| formula | system | theory | remark | result |
|---|---|---|---|---|
| Y2O3(111) (bixbyite, clean surface) | O atom (in CHO2; bonded to C, and to Y of the surface) of reacted HCOOH (split into CHO2 (on Y) and H (on O)), surface concentration Γ = 0.52 nm⁻² | r2SCAN ΔSCF on r2SCAN+rVV10 geometries | not checked against measurements; other products may be lower | initial-state contribution to the O 1s core-level shift relative to O bonded to C in gas-phase HCOOH 0.03 eV |
| Si0.5Ge0.5(100)-(2×1), with one Cl on each dimer atom | O atom (bonded to Ru, and to Si of the surface; one of 2 alike) of intact adsorbed RuO4, coverage 0.82 per nm² | r2SCAN ΔSCF on r2SCAN+rVV10 geometries | not checked against measurements; one random arrangement of the alloy; at best metastable, as a reacted form is lower; a bond of the surface opens | initial-state contribution to the O 1s core-level shift relative to O bonded to Ru in gas-phase RuO4 -0.93 eV |
| hydroxylated α-cristobalite SiO2(101) (single silanols, 4.9 OH/nm²) | O atom (in C4H12NO3Si; bonded to H and O; donating an H bond to O) of the adsorbed product of the step O-SiH2(NEt2)* + O3 → O-SiH2(NEtCHMe-OOOH)* (earlier: SiH2(NEt2)2 binds at O-H and loses NEt2 as HNEt2), surface concentration Γ = 0.61 nm⁻² | r2SCAN ΔSCF on r2SCAN+rVV10 geometries | its lab check passed, but had no case like this; the product may have lower forms | initial-state component of the O 1s binding energy shift with respect to the substrate line 1.68 eV |
| clean (-111) face of ZrO2 in the monoclinic phase | O atom (bonded to C, and to Zr of the surface; O-C 1.19 Å, O-surface Zr 2.37 Å) of intact adsorbed CoCp(CO)2, surface concentration Γ = 0.75 nm⁻² | r2SCAN ΔSCF on r2SCAN+rVV10 geometries | its lab check passed, but had no case like this | initial-state component of the O 1s binding energy shift with respect to the substrate line 2.17 eV |
| TiO2(001) (anatase, hydroxylated, terminal OH at 4.7 nm⁻²) | O atom (bonded to H and O; donating an H bond to O) of intact adsorbed H2O2, surface concentration Γ = 0.78 nm⁻² | r2SCAN ΔSCF on r2SCAN+rVV10 geometries | the real surface's full reconstruction is left out | initial-state component of the O 1s binding energy shift with respect to the substrate line 1.79 eV |
| bare (0001)-oriented β-Si3N4 surface | O atom (bonded to C; O-C 1.13 Å) of intact adsorbed Mo(CO)6, surface concentration Γ = 0.67 nm⁻² | r2SCAN ΔSCF on r2SCAN+rVV10 geometries | not checked against measurements; the surface is metastable, as it has a lower form; at best metastable, as a reacted form is lower | initial-state part of the O 1s shift (relative to O bonded to C in gaseous hexacarbonylmolybdenum) 0.90 eV |
| (111)-oriented CoSi2 with a bare surface ending in the atomic planes Si, Co, Si | O atom (bonded to C and Ti) of intact adsorbed Ti(OMe)4, surface concentration Γ = 0.91 nm⁻² | r2SCAN ΔSCF on r2SCAN+rVV10 geometries | not checked against measurements | initial-state part of the O 1s shift (relative to O bonded to C and Ti in gaseous Ti(OMe)4, after adding the adsorbate-free surface's work function) 2.20 eV |
| bare Cu(111) | O atom (bonded to C and Ti; one of 2 alike) of intact adsorbed Ti(OMe)4, coverage 1.14 per nm² | r2SCAN ΔSCF on r2SCAN+rVV10 geometries | not checked against measurements | initial-state part of the O 1s shift (relative to O bonded to C and Ti in gaseous Ti(OMe)4, after adding the adsorbate-free surface's work function) 1.50 eV |
| bare hexagonal La2O3(0001) | O atom (bonded to Mo, and to La of the surface; one of 2 alike) of intact adsorbed MoO2Cl2, coverage 0.83 per nm² | r2SCAN ΔSCF on r2SCAN+rVV10 geometries | its lab check passed, but had no case like this; the substrate's O line converged slowly | initial-state component of the O 1s binding energy shift with respect to the substrate line 2.19 eV |
| bare Cu2O(111) | surface O atom (bonded to 2 Cu, and to C of the adsorbate; 0.1 Å above the adsorbate-free surface's top heavy atom) beside intact adsorbed Mo(CO)6, coverage 0.81 per nm² | r2SCAN ΔSCF on r2SCAN+rVV10 geometries | its lab check passed, but had no case like this; another termination may be more stable; the surface is metastable, as it has a lower form; partly dissociated, with a bond stretched by over 18%; includes a rearrangement of the slab; a bond of the surface opens | initial-state component of the O 1s binding energy shift with respect to the substrate line 0.49 eV |
| amine-functionalized monoclinic HfO2(001) bearing 3.8 bridging NH2 and 3.8 bridging OH groups per square nanometer | O atom (bonded to C) of intact adsorbed CO, surface concentration Γ = 0.95 nm⁻² | r2SCAN ΔSCF on r2SCAN+rVV10 geometries | not checked against measurements; the surface is metastable, as it has a lower form | initial-state contribution to the O 1s core-level shift relative to O bonded to C in gas-phase CO 0.25 eV |
| bare Mo(110) | O atom (bonded to C, and to 2 Mo of the surface; one of 2 alike) of intact adsorbed tricarbonyl(2,3-dimethylbutadiene)ruthenium, coverage 0.89 per nm² | r2SCAN ΔSCF on r2SCAN+rVV10 geometries | not checked against measurements; at best metastable, as a reacted form is lower | initial-state part of the O 1s shift (relative to O bonded to C in gaseous Ru(dmbd)(CO)3, after adding the adsorbate-free surface's work function) -0.15 eV |